First-principles data

## bilayer of H-WSTe (Te-W-S from the bottom) on MoSe2 sliding from AbA BaB to AbA CbC stacking, sites lettered from the bottom, anions in capitals, strained to a common lattice
DFT (LDA) results
remark: not checked against measurements
maximum interlayer shear stress for sliding out of AbA BaB stacking: 1097 MPa

## an antiparallel bilayer of SnSe2 sliding from AbC AcB to AbC BaC stacking, at +4% biaxial strain, sites lettered from the bottom, anions in capitals
r2SCAN+rVV10 results
remark: not checked against measurements
maximum interlayer shear stress: 445 MPa
2D elastic stiffness constant C11 of the monolayer: 48.9 N/m
2D elastic stiffness constant C12 of the monolayer: 9.9 N/m

## parallel bilayer heterostructure with the top SnSe₂ layer translated over the bottom GaSe layer from AbbA BcA to AbbA CaB stacking, sites lettered from the bottom, anions in capitals, strained to a common lattice
DFT (LDA) results
remark: not checked against measurements
peak interlayer shear stress (out of AbbA BcA stacking): 343 MPa

## a parallel bilayer of SnS2 on GaS sliding from AbbA BcA to AbbA CaB stacking, sites lettered from the bottom, anions in capitals, strained to a common lattice
r2SCAN+rVV10 results
remark: not checked against measurements; the shear stress is rough
peak interlayer shear stress (out of AbbA BcA stacking): 305 MPa

## R-type WSe₂ homobilayer switching from AbA BcB to AbA CaC stacking by interlayer sliding, at -1% biaxial strain, sites lettered from the bottom, anions in capitals
r2SCAN+rVV10 results
remark: not checked against measurements
maximum interlayer shear stress: 395 MPa
2D elastic stiffness constant C11 of the monolayer: 142.2 N/m
2D elastic stiffness constant C12 of the monolayer: 27.2 N/m

## bilayer of α-In2Se3-type Ga2Se3 (fourfold side down) on α-In2Se3-type Ga2Se3 (fourfold side up) sliding from AcBbA BaAcB to AcBbA CbBaC stacking, sites lettered from the bottom, anions in capitals
r2SCAN+rVV10 results
remark: not checked against measurements; rough, as the fitted sliding curve is poor; the shear stress is rough
peak interlayer shear stress (out of AcBbA CbBaC stacking): 303 MPa

## a bilayer of MoSSe (Se-Mo-S from the bottom) on WSe2 sliding from AbA BaB to AbA CbC stacking, sites lettered from the bottom, anions in capitals, strained to a common lattice
DFT (LDA) results
remark: not checked against measurements
maximum interlayer shear stress for sliding out of AbA BaB stacking: 877 MPa

## parallel bilayer of ZrS2 on H-MoTe2 sliding from AbA BcA to AbA CaB stacking, sites lettered from the bottom, anions in capitals, strained to a common lattice
r2SCAN+rVV10 results
remark: not checked against measurements; rough, as the gap is nearly or fully closed
peak interlayer shear stress (out of AbA BcA stacking): 510 MPa